When C_N⁰ in Nb₆C₃N (#146) (simulation box of 40 atoms) is calculated with hybrid DFT (HSE06), the N(E) within ~0.4 eV of EF is 0.373 states/eV per atom.

When the (010) facet of Fe₂Zr₃Si₄ (#12) (slab thickness = 3.9 Å) is calculated with HISS, the N(E) within ~0.2 eV of EF is 0.401 states/eV per atom.

We ran hybrid DFT (HSE06) on CsMgP (#129) and found that its CBM effective mass is 0.41 mₑ.

We ran DFT (r2SCAN) on a neutral H interstitial in PtPd3In4 (R-3m) (32-atom cell, from the pure elements) and found that its formation enthalpy is 0.78 eV.

We ran hybrid DFT (HSE06) on BaPb₃Mg₂F₁₂ (#38) and found that its formation energy from the elements is -3.11 eV atom⁻¹.

We ran DFT (r2SCAN) on V₂CoOs (#123) and found that its N(E) within ~0.4 eV of EF is 0.705 states/eV per atom, its DOS spin polarization near EF is 57.86 %, its maximum local spin moment is 1.603 μ_B and its orbital moment of the most magnetic element is 0.052 μ_B.

When Sn_V (7-fold site) in V₅S₄ (#87) (1 out of 15) is calculated with DFT (r2SCAN), the substitution energy is 5.19 eV.

When the (110) facet of ZrTaIr₂ (#123) (slab thickness = 10.5 Å) is calculated with optB88-vdW, the work function is 3.77 eV.

When GaAl₃InBP₆ (#8) is calculated with PET-MAD-S 1.6+D3(BJ) (machine-learned potential), the GH is 50.96 GPa, the VRH Young's modulus is 128.0 GPa, the Γ-point frequency of the computational cell's topmost phonon branch is 632.5 cm^-1, the ν (Hill average) is 0.256, the empirically estimated Vickers hardness is 7.695 GPa and the isotropic aggregate VP is 6.882 km/s.

When F substituting for O (site 1 of 2) in Na5PuO6 (C2/m) (1 in 18) is calculated with hybrid DFT (HSE06) (remark: doubtful), the theoretical maximum bandgap in the neighbourhood of the Fermi energy is 2.739 eV.

We ran HSE06+D3(BJ) on V_Se⁰ in Sb₂SeTe₂ (#11) (supercell size: 40 atoms, reference: pure elements) (remark: doubtful: it includes the strain energy of another functional's geometry) and found that its formation enthalpy is 1.86 eV.

When P_S in TiS₂ (#141) (1 out of 32) is calculated with hybrid DFT (HSE06) (remark: doubtful: the cell isn't fully relaxed), the theoretical energy of the lowest unoccupied state relative to the highest occupied state is 0.000 eV.

When the (112̄0) facet of Y₂Cu₂GeSn (#156) (slab thickness = 4.4 Å) is calculated with r²SCAN+SOC, the ionization potential is 3.49 eV.

When Ir8Al7Co (I4/mmm) (close pair) is calculated with DFT (r2SCAN) (remark: doubtful), the pair interaction energy (negative = attractive) is 0.365 eV.

We ran DFT (r2SCAN) on V_Sn⁰ in SnSi₅C₆ (#115) (simulation box of 48 atoms) (remark: doubtful: the moment doesn't fit the electron count, so bands are partly filled on this k-mesh) and found that its net μ_spin per cell is 1 μ_B and its maximum local spin moment is 0.140 μ_B.

When MgYSc (#129) is calculated with SevenNet-l3i5 (machine-learned potential), the formation energy from the elements is 0.00 eV atom⁻¹.

We ran DFT (r2SCAN) on Cs₂MnZnF₆ (#225) and found that its maximum local spin moment is 4.475 μ_B.

We ran DFT (r2SCAN) on NbCo4Ag (F-43m) and found that its theoretical bandgap is 0.00 eV.

When ScPdSi (P-6m2) is calculated with PET-MAD-S 1.6 (machine-learned potential), the GH is 58.21 GPa, the VRH Young's modulus is 149.6 GPa, the C11 is 234.4 GPa, the C12 is 109.4 GPa, the C13 is 76.39 GPa and the C33 is 123.7 GPa.

When Pb_Ag in AgHg₂AlTe₄ (#121) (1 out of 4) is calculated with DFT (PBEsol) (remark: doubtful), the substitution energy is 0.54 eV.

We ran HSEsol+SOC on the (112̄0) facet of CsPbTlBr₆ (#149) (slab thickness = 3.8 Å) and found that its theoretical lowest direct band-gap energy E_dir is 2.869 eV.

When a neutral Cu vacancy (4-fold site) in Ca3Cu3Zn8 (C2/m) (28-atom cell) is calculated with DFT (r2SCAN), the average outward displacement of the defect's nearest neighbors is -0.097 Å and the largest displacement of a host atom is 0.264 Å.

We ran hybrid DFT (HSE06) on Be₂Sn₂PAs₃ (#5) and found that its a is 12.44 Å, its lattice parameter b is 5.545 Å, its length of lattice vector c is 5.543 Å, its mass density is 4.954 g/cm^3, its mean distance to the closest neighbouring atom is 2.305 Å and its lattice angle β of the conventional cell is 116.3 °.

When the (110) facet of RuNi₃Al₄ (#123) (slab thickness = 8.3 Å) is calculated with r²SCAN+rVV10, the surface energy per unit area is 2.12 J m⁻².